First-principles data

## β-Ga2O3, In_Ga–Ti_Ga complex, Ga site (6 × O, 1.94–2.07 Å), q = +1
DFT (r2SCAN) results
remark: such values missed their lab check, which had only other elements
initial-state Ga 2p binding-energy shift from the perfect crystal (one atom 4.6 Å from the defect's centre, the higher in value of 2 sorts there): 0.46 eV

## GaP (gallium phosphide), Cl_P, defect charge of 0
DFT (r2SCAN) results
remark: such values missed their lab check, which had only other elements; one k-point can split like atoms by about 0.3 eV
initial-state Ga 2p binding-energy shift from the perfect crystal (one atom 4.3 Å from the defect's centre): 0.06 eV
initial-state P 2p binding-energy shift from the perfect crystal (mean over 2 atoms 4.6 Å from the defect's centre): -0.15 eV

## zinc-blende GaSb in F-43m, Ga on Sb's site next to Te on Sb's site, charge -1
DFT (r2SCAN) results
remark: such values missed their lab check, which had only other elements; one k-point can split like atoms by about 0.3 eV
initial-state Ga 2p binding-energy shift from the perfect crystal (one atom 4.7 Å from the defect's centre): 0.21 eV
initial-state Sb 3d binding-energy shift from the perfect crystal (mean over 4 atoms 5.7 Å from the defect's centre): -0.30 eV
initial-state Sb 3d binding-energy shift from the perfect crystal (one atom 6.4 Å from the defect's centre): -0.30 eV

## wurtzite GaN in P63mc, Al on Ga's site next to Mg on Ga's site, charge -1
DFT (r2SCAN) results
remark: such values missed their lab check, which had only other elements
initial-state Ga 2p binding-energy shift from the perfect crystal (mean over 2 atoms 2.7 Å from the defect's centre): -0.47 eV
initial-state Ga 2p binding-energy shift from the perfect crystal (one atom 3.5 Å from the defect's centre, the lower in value of 2 sorts there): -0.47 eV
initial-state Ga 2p binding-energy shift from the perfect crystal (one atom 3.5 Å from the defect's centre, the higher in value of 2 sorts there): -0.27 eV
initial-state Ga 2p binding-energy shift from the perfect crystal (one atom 4.2 Å from the defect's centre, the lower in value of 2 sorts there): -0.46 eV
initial-state Ga 2p binding-energy shift from the perfect crystal (mean over 2 atoms 4.2 Å from the defect's centre, the higher in value of 2 sorts there): -0.24 eV